HSE06 predicts that a neutral arsenic vacancy defect (site 4 of 5) in Ga5AlPAs5 in #8 (36-atom cell, from the pure elements) (remark: doubtful: it includes the strain energy of another functional's geometry) has a defect formation energy of 3.90 eV.
AM05 predicts that a neutral calcium vacancy defect in CaLaCo4 in #216 (24-atom cell, from the pure elements) (remark: doubtful: it includes the strain energy of another functional's geometry) has a defect formation energy of 1.42 eV.
PBEsol predicts that a neutral aluminum vacancy defect (3-fold site) in NiAg2Al3 in #187 (24-atom cell, from the pure elements) has a defect formation energy of 1.73 eV.
MACE-MPA-0 (machine-learned potential) gives a neutral oxygen interstitial in Y3Zn11 in #12 (28-atom cell, Y-rich) a defect formation energy of -3.43 eV.
r2SCAN predicts that a neutral Si interstitial in La6SiP2S3 in C2/m (36-atom cell, from the pure elements) has a defect formation energy of 1.57 eV.
HSE06 gives a neutral Y vacancy in Y2LuAlO6 in R-3 (30-atom cell, from the pure elements) (remark: doubtful: it includes the strain energy of another functional's geometry) a defect formation energy of 13.86 eV.
TM predicts that a neutral oxygen interstitial in Mo2STe3 in #156 (36-atom cell, from the pure elements) (remark: doubtful: it includes the strain energy of another functional's geometry) has a defect formation energy of 0.68 eV.
r2SCAN predicts that a neutral zirconium vacancy defect (3-fold site) in Zr3C2Sn in #194 (36-atom cell, from the pure elements) has a defect formation energy of 4.96 eV.
LDA gives a neutral P vacancy in a sheet of SiP (64-atom cell, P-rich) (remark: doubtful: it includes the strain energy of another functional's geometry) a defect formation energy of 2.87 eV.
r2SCAN+D3(BJ) gives a neutral yttrium vacancy defect (3-fold site) in Y10Ga3As3 in #189 (32-atom cell, from the pure elements) a defect formation energy of 2.62 eV.
PET-OMAD-S (machine-learned potential) predicts that a neutral Te-on-Pb antisite (next to 2 S and 4 Te) in Pb2STe in P-1 (32-atom cell, from the pure elements) has a defect formation energy of 1.38 eV.
r2SCAN-L predicts that a neutral gold-on-aluminum antisite in Hf3Au2CuAl3 in #157 (27-atom cell, from the pure elements) (remark: doubtful: it includes the strain energy of another functional's geometry) has a defect formation energy of 0.01 eV.